Q: What does DFT-r2SCAN give for KTlCdSiS4 (space group I222, #23)?
A: The cell volume per atom is 24 Å3/atom.

Q: What does Stillinger-Weber (force field) give for CdHgZn8Se6Te4 (space group C2)?
A: The cell volume per atom is 26 Å3/atom.

Q: What does SevenNet-l3i5 (machine-learned potential) give for NbPt8 (space group I4/mmm, #139)?
A: The cell volume per atom is 16 Å3/atom.

Task: estimate the DFT-PBEsol result for NdIrSi3 (space group I4mm).
Answer: cell volume per atom 17 Å3/atom